- Ta2MoO8 [#35]: PBEsol0 calculated minimum vertical band gap 3.478 eV, median optical transition energy E_med 7.749 eV
- C2H6S6 [#14]: LDA electron band mass 1.91 m_0
- NaPrRuH6 [#216]: HSEsol magnetic moment 0.2 μB/atom
- BiOF [#166]: PBEsol calculated minimum vertical band gap 2.899 eV [measured: BiOF (P4/nmm): band gap 3.4 eV]
- LaOs2Ge2 [I4/mmm], on the lattice of PuOs2Ge2: LDA DOS near EF (about ±0.2 eV) 0.503 states/eV per atom
- Mn2CoPb [#216]: r²SCAN-L DOS near EF (about ±0.2 eV) 0.738 states/eV per atom, average band velocity magnitude at EF 2.859 10⁵ m/s, spin polarization near the Fermi level -43.04 %, maximum spin magnetic moment on a single atom 3.744 μB
- Co2Fe3Ni2 [R3m]: SevenNet-l3i5 (machine-learned potential) B0 269 GPa
- ordered NaLiMg0.5Zn0.5Te2 [#8], under uniaxial strain of +3.6% in the [010] direction: r2SCAN V/N 28 Å³ per atom
- CaIn5O8 [#216], pressure: 5 GPa: HSE06 DOS near EF (about ±0.4 eV) 0.075 states/eV per atom
- CaPbMo2O8 [#82]: SCAN (remark: doubtful: it includes the strain energy of another functional's geometry) formation energy -2.4 eV/atom
- Pt2Ni3Ge4 [#156]: PBEsol lowest zone-centre optic mode frequency (negative when imaginary) 46.77 cm^-1
- RaMoF6 [#166], (11-20) plane strained biaxially by +1%: r2SCAN magnetic moment 0.3 μB/atom
- Ca2BiNbO6 [#12], under uniaxial strain of -2% in the [010] direction: DD-r²SCANH calculated minimum vertical band gap 3.534 eV
- wolframite InTaO4 [P2/c], -3% uniaxial strain along [100], other dimensions held: LAK E(ε) − E(0) 10.20 meV atom⁻¹, uniaxial stress σ (positive in tension) -8.216 GPa
- Cu2VAlO4 [#164]: r2SCAN ρ_calc 5.367 g/cc, average nearest-neighbor distance 1.880 Å, a 2.886 Å, unit-cell edge length c 11.54 Å, average V-site bond length (6 nearest neighbors) 1.998 Å
- MnCo2Mg3 [#123], constrained to the MnCo2Tl3 lattice: HSE06 aggregate shear-wave velocity VS 2.535 km/s, Debye temperature from elastic wave velocities 299.6 K
- CoZn6Pd [#123], pressure: 15 GPa: PBEsol+DMFT largest persistent d-electron local moment in the paramagnet 0.232 μB, maximum equal-time d-shell moment 1.270 μB, quasiparticle mass enhancement 1/Z 1.256
- ZnMnGe [P4/nmm]: PET-OMat-S (machine-learned potential) (remark: not the ground state) V/N 15 Å³ per atom
- Co5Si3 [#65]: LDA (remark: doubtful: it includes the strain energy of another functional's geometry) formation energy -0.6 eV/atom
- TiCu2Zn [#123]: HSE06 calculated electronic band gap 0.0 eV
- BaIr2Ga5 [#71]: PET-OMAD-S (machine-learned potential) formation energy -0.5 eV/atom
- Ag3AuO6 [#1]: PBEsol (remark: doubtful: two programs disagree under PBEsol) formation energy -0.1 eV/atom
- RbSc5Te4Se4 [#8], (001) plane strained biaxially by +3.6%: LDA calculated minimum vertical band gap 0.825 eV
- C6Cl4S4 [#14], under uniaxial strain of -1.2% in the [001] direction: SevenNet-l3i5+D3(BJ) (machine-learned potential) (remark: doubtful: it relaxed to a cell whose proportions differ from the given one's by over 8%) E(ε) − E(0) 0.054 meV atom⁻¹, uniaxial stress σ (positive in tension) -0.069 GPa
- C5H10CdN4O4S2 [P212121]: vdW-DF-cx (remark: doubtful) electron band mass 4.40 m_0
- Sc8ZrN6 [R-3], at 1.5 GPa: HSE06 DOS near EF (about ±0.4 eV) 0.263 states/eV per atom
- W11Ru [Immm]: SOGGA V/N 15 Å³ per atom
- Sc2Ge2O7 [#15]: PBEsol V/N 12 Å³ per atom
- La3Li2Sn2 [Immm], -1.2% biaxial strain in the (001) plane: PET-MAD-S 1.6 (machine-learned potential) E(ε) − E(0) 2.337 meV atom⁻¹, average in-plane stress (σxx + σyy)/2 (tensile > 0) -1.007 GPa
- Mn2N [#162], 120° spin configuration: WC DOS near EF (about ±0.2 eV) 0.923 states/eV per atom, maximum spin magnetic moment on a single atom 2.227 μB [measured: Mn2N (orthorhombic, Pbcn): ordered moment 1.6 μB (for Mn, 120 K)]
- C6H8In2O4 [#2]: HSE06+D3(BJ) (remark: doubtful: it includes the strain energy of another functional's geometry) formation energy -0.5 eV/atom
- MgZrPt4Ga2 [#38]: PBEsol formation energy -0.8 eV/atom